First-principles data

r²SCAN+rVV10 predicts that orthorhombic ordered Mg0.25Cd0.75Te (space group Amm2, No. 38) has an electron density-of-states effective mass of 0.12 mₑ, a N_c at 300 K of 1.1e+18 per cm³, a CB1–CB2 separation of 0.70 eV, a hole effective mass m_p* of 0.67 mₑ, a hole density-of-states effective mass of 1.5 mₑ and a N_V (300 K) of 4.4e+19 per cm³.

r²SCAN+rVV10 predicts that C12H8N6O2S (space group C2/c) has an electron density-of-states effective mass of 2.8 mₑ, a N_c at 300 K of 1.2e+20 per cm³, a CB1–CB2 separation of 0.12 eV, a hole effective mass m_p* of 6.8 mₑ, a hole density-of-states effective mass of 7.5 mₑ and a N_V (300 K) of 5.2e+20 per cm³.

r2SCAN gives tetragonal Sc(SO4)Cl (space group P4/nmm, No. 129) a Bader volume averaged over Sc sites of 8.8 Å^3, a Bader volume averaged over S sites of 3.2 Å^3, a Bader volume averaged over Cl sites of 30.6 Å^3 and a Bader volume averaged over O sites of 16.0 Å^3.

r²SCAN shifted to the HSE06 gap with spin–orbit coupling predicts that orthorhombic K2PbF4 (space group Pbam, No. 55) has a refractive index for 589 nm light polarised parallel to the a-axis of 1.59, a b-axis refractive index at 589 nm of 1.60 and a RI at 589 nm (along c) of 1.61.

r2SCAN predicts that Cu8Ga (space group I4/mmm) has a reflectivity (450 nm) of 55 %, a reflectivity (550 nm) of 67 %, a reflectivity (633 nm) of 84 % and a reflectivity (650 nm) of 86 %.

r²SCAN+rVV10 predicts that tetragonal Ba2IrInN (space group P4/mmm, No. 123) has a real part ε_1 of the complex permittivity for 633 nm light of -7.8 and an Im(ε) at 633 nm of 7.0.

r2SCAN predicts that MgNi7B3 (space group I41/amd) has a calculated electronic band gap of 0.0 eV.

r²SCAN shifted to the HSE06 gap gives triclinic ordered Sr0.5Ca1.5LaSbO6 (space group P1, No. 1) a direct absorption edge (α = 1 μm⁻¹) of 6.09 eV, a calculated energy difference ΔE (absorption onset minus band gap) of 0.37 eV, a direct absorption edge (α = 10 μm⁻¹) of 6.33 eV, a direct absorption coefficient at 589 nm of 0.00 per μm and an ideal solar conversion efficiency of a 0.5 micron thick PV cell without phonon-assisted absorption of 0.0 %.

r2SCAN gives rhombohedral Ba2Mg15Al2 (space group R-3m, No. 166) a Bader partial charge averaged over Ba sites of 1.05 e and a Bader partial charge averaged over Al sites of -1.64 e.

r2SCAN gives orthorhombic SrRh2Si (space group Pmmn, No. 59) an ε_2^inter(0.5 eV) of 35, an ε_2^inter(0.75 eV) of 35, an ε_2^inter(1 eV) of 26, an ε_2^inter(1.25 eV) of 23, an ε_2^inter(1.5 eV) of 20 and an ε_2^inter(2 eV) of 16.

r²SCAN+rVV10 gives cubic La6ScSe8 (space group Fm-3m, No. 225) a modulus of rigidity (G) of 33.8 GPa, a tensile modulus of 86.8 GPa, a transverse contraction ratio of 0.28, a D_calc of 5.74 g cm⁻³, a bulk modulus of 67.1 GPa and an A_U of 2.2.

HSE06 predicts that monoclinic CeNpAsO (space group P21, No. 4) has a calculated electronic band gap of 0.0 eV.

r2SCAN gives monoclinic Li3ErY2Se6 (space group C2/m, No. 12) an electron mass parallel to the a-axis of 0.42 mₑ, a m_e*[010] of 0.43 mₑ and an effective electron mass along c* of 0.56 mₑ.

r²SCAN+U predicts that rhombohedral BaCo3V2O8(OH)2 (space group R-3m, No. 166) has a 2p-projected electron count per O site in the occupied bands of 5.0, a centre of gravity of the occupied O 2p states with respect to the top of the valence band of -3.27 eV, a 1s-projected electron count per H site in the occupied bands of 0.3 and a centre of gravity of the occupied H 1s states with respect to the top of the valence band of -7.38 eV.

r2SCAN gives trigonal Sr2RhC2 (space group P-3m1, No. 164) a carbon electric field gradient (V_zz) of -4.43 ×10²¹ V/m² and a quadrupole asymmetry parameter for carbon of 0.00.

r2SCAN gives ThPdAl (space group P-62m) a CIELAB lightness of 81, a CIELAB a* of -1, a CIELAB b* of 5 and a CIELAB chroma C* of 5.